Computed values

Crystal	Space group	System	Theory	Remark	Result
interstitial H near the interface of amorphous Hf0.5Zr0.5O2 on amorphous SiO2	-	0.1 Å into the amorphous Hf0.5Zr0.5O2 from interface 1, bonded to 1 O at charge +1, bonded to 1 Hf at charge -1, Fermi level at the VBM of amorphous Hf0.5Zr0.5O2, against H2 molecules	HSE06 hybrid DFT	one site in one model; not checked against measurements	E$_f$ (q = 0) 2.39 eV
CHCHO adsorbed on the Rh(111) surface	-	-	optB88-vdW//rev-vdW-DF2	the same calculation in rev-vdW-DF2 missed its lab check	formation energy E$_f$ with respect to gaseous CH$_4$, H$_2$O and H$_2$ 2.10 eV
CCC adsorbed on the Ir(211) surface	-	-	rev-vdW-DF2	this method missed its lab check	ΔE$_{form}$ (ref. CH$_4$(g) and H$_2$(g)) 4.48 eV
NbC	Fm-3m	neutral Nb vacancy	optB86b-vdW on r2SCAN geometries	not checked against measurements	formation energy referenced to bulk Nb 4.68 eV
surface-bound Ni(CH$_3$CH(CH$_2$)NC(CH$_3$)NCH(CH$_3$)CH$_3$) on the aluminum/nickel-terminated (110) facet of NiAl	-	-	RPBE//rev-vdW-DF2	the same calculation in rev-vdW-DF2 missed its lab check	formation energy w.r.t. Ni(s) + CH$_4$(g) + NH$_3$(g) + H$_2$(g) 10.02 eV
O vacancy in the vicinity of the a-In$_2$O$_3$/a-HfO$_2$ interface	-	at a depth of 0.3 Å in amorphous In$_2$O$_3$ from interface 2, with 2 Hf and 2 In nearest neighbors, E$_F$ = E$_{VBM}$ of a-In$_2$O$_3$, relative to molecular O$_2$	r2SCAN meta-GGA	one site in one model; the defect moves or rebonds away from this site; not converged with the cell's size; a lower structure may be missing; not checked against measurements	E$_f$ (q = +2) -0.78 eV
CH$_3$C(N)NCH(CH)CH$_2$(ads) on CoAl(110) with Al/Co termination	-	-	rev-vdW-DF2	this method missed its lab check	formation energy E$_f$ with respect to gaseous CH$_4$, NH$_3$ and H$_2$ 4.74 eV
MoO(NH$_2$)Cl adsorbed on the Mo/N-terminated (001) surface of β-Mo$_2$N	-	-	rev-vdW-DF2	this method missed its lab check	formation energy relative to Mo(s), HCl(g), NH$_3$(g), H$_2$O(g) and H$_2$(g) -3.59 eV